DFT (r2SCAN) predicts that LaGd₂Al₃Te₆ (space group P1) has a polycrystalline longitudinal sound velocity of 3.917 km/s, an aggregate shear-wave velocity VS of 2.333 km/s and a θD^el of 252.9 K.
HSE03 predicts that SrSnZnSb2 (space group Cmc21) (on the lattice of BaSnZnSb2) has a density of states within about 0.2 eV of the Fermi energy of 0.082 states/eV per atom.
DFT (r2SCAN) predicts that FePt (space group Pmma) has an a-axis lattice constant of 4.330 angstrom, a cell parameter along the b axis of 2.730 angstrom, a unit-cell parameter c of 4.692 angstrom, a volumetric mass density of 15.03 g/cc and a mean nearest-neighbor separation of 2.639 angstrom. Experimentally, FePt (tetraferroplatinum, P4/mmm) has a density of 15.07 g/cm³.
hybrid DFT (HSE06) gives Ga₂STe₂ (space group Imm2) (at 2 GPa) a computed direct band gap of 2.506 eV.
DFT (r2SCAN) gives NaInS₂ (space group R3m) a conduction-band effective mass of 0.53 m_0.
hybrid DFT (HSE06) predicts that AgAuZnCl₄ (space group I4̄) has a computed band gap Eg of 2.98 eV.
r²SCAN+rVV10 gives WHf₃Te₈ (space group P6̄m2) a V/N of 29.5 Å³ per atom.
Stillinger-Weber (force field) predicts that CdZn3SeTe2S (space group Pm) has a G_Hill of 31.11 GPa, an isotropic Young's modulus in the Voigt–Reuss–Hill (VRH) scheme of 81.52 GPa, a frequency of the highest optical mode at Γ in the computed cell of 404.1 cm-1, a CdZn₃SeTe₃–CdZn₃SeS₃ mixing energy (Amm2 endmembers as reference) of 22.36 meV/atom, an isotropic Poisson ratio (VRH) of 0.310 and a polycrystalline longitudinal sound velocity of 4.582 km/s.